* Ni(001) bonded to ZrSiO4(101): r²SCAN+rVV10 with HSE06 band edges electron barrier 2.82 eV
* cubic ScAs(100) on top of β-ThCl4(001), lattice match 2: r²SCAN+rVV10 with HSE06 band edges (remark: this method failed a lab check: a barrier's change between two metals on one substrate) electron barrier 1.14 eV, hole barrier 3.94 eV
* In(101) bonded to BaWO4(001): r²SCAN+rVV10 with HSE06 band edges electron barrier 1.86 eV
* tetragonal Sn(100) on top of tetragonal Sr2TiO4(001): r²SCAN+rVV10 with HSE06 band edges (remark: this method failed a lab check: a barrier's change between two metals on one substrate) electron barrier 0.335 eV, hole barrier 3.20 eV
* cubic HfN(100) on top of tetragonal SnF4(001): r²SCAN+rVV10 with HSE06 band edges (remark: this method failed a lab check: a barrier's change between two metals on one substrate) electron barrier -0.0625 eV, hole barrier 5.61 eV
* cubic PtSn2(110) on top of orthorhombic LaScO3(100): r²SCAN+rVV10 with HSE06 band edges (remark: this method failed a lab check: a barrier's change between two metals on one substrate) electron barrier 2.48 eV, hole barrier 3.36 eV
* I4/mmm In(110) on C2/m Y2Si2O7(110): r²SCAN+rVV10 with HSE06 band edges (remark: this method failed a lab check: a barrier's change between two metals on one substrate) electron barrier 2.48 eV, hole barrier 4.14 eV
* α-Ta(110) on top of monoclinic SrGeO3(100), lattice match 3: r²SCAN+rVV10 with HSE06 band edges (remark: this method failed a lab check: a barrier's change between two metals on one substrate) electron barrier 0.455 eV, hole barrier 4.81 eV
* SnS monolayer supported on Ta2Se: r²SCAN+rVV10 with HSE06 band edges (remark: this method failed a lab check: a barrier's change between two contacts, against spectra) electron barrier 0.866 eV, hole barrier 1.27 eV
* orthorhombic SrNbO3(010) on top of tetragonal PbTiO3(100): r²SCAN+rVV10 with HSE06 band edges (remark: this method failed a lab check: a barrier's change between two metals on one substrate) electron barrier 0.293 eV, hole barrier 2.56 eV
* YSi deposited on CdZnTe2(110): r²SCAN with HSE06 band edges (remark: this method failed a lab check: a barrier's change between two contacts on one III–V crystal; this method failed a lab check: a barrier's change between two nitrides or other such compounds on Si or Ge) electron barrier 0.234 eV, hole barrier 1.24 eV
* face-centered cubic Ag(100) on top of thortveitite-type Lu2Si2O7(110): r²SCAN+rVV10 with HSE06 band edges (remark: this method failed a lab check: a barrier's change between two metals on one substrate) electron barrier 2.28 eV, hole barrier 4.44 eV